## PtYAsO6 (space group P-31c)
r²SCAN results
shear modulus: 81 GPa
Young's modulus: 211 GPa

## Sn2Cu7K2O12 (space group C2/m)
r²SCAN+U+rVV10 results
shear modulus: 32 GPa
Young's modulus: 81 GPa

## LaNi4Ga (space group Cmmm)
r²SCAN results
shear modulus: 59 GPa
Young's modulus: 155 GPa

## W6Sc2CsSi6N18 (space group C2/m)
r²SCAN results
shear modulus: 44 GPa
Young's modulus: 112 GPa

## Al2GaN3 (space group Cc)
r²SCAN results
shear modulus: 126 GPa
Young's modulus: 314 GPa

## PdNb8Si2Sb4 (space group I-42m)
r²SCAN results
shear modulus: 79 GPa
Young's modulus: 202 GPa

## PtNiO3 (space group P-1)
r²SCAN+U results
shear modulus: 93 GPa
Young's modulus: 245 GPa

## BeRe5Zr3 (space group R-3)
r²SCAN results
shear modulus: 80 GPa
Young's modulus: 216 GPa

## GaBa3N3 (space group P63/m)
r²SCAN results
shear modulus: 22 GPa
Young's modulus: 57 GPa

## Pd25Ge9 (space group P-3)
r²SCAN results
shear modulus: 37 GPa
Young's modulus: 102 GPa

## Ni4Co (space group I4/m)
r²SCAN results
shear modulus: 100 GPa
Young's modulus: 260 GPa

## Al2Cu9Ba (space group I41/amd)
r²SCAN results
shear modulus: 36 GPa
Young's modulus: 96 GPa

## YSc4O6 (space group Cmcm)
r²SCAN results
shear modulus: 99 GPa
Young's modulus: 251 GPa

## Ti3Ge2N6 (space group R-3m)
r²SCAN results
shear modulus: 85 GPa
Young's modulus: 204 GPa

## Ag2Tb5Sb (space group Pna21)
r²SCAN+rVV10 results
shear modulus: 15 GPa
Young's modulus: 42 GPa

## V3GaFe2O12 (space group P-1)
r²SCAN+U results
shear modulus: 45 GPa
Young's modulus: 117 GPa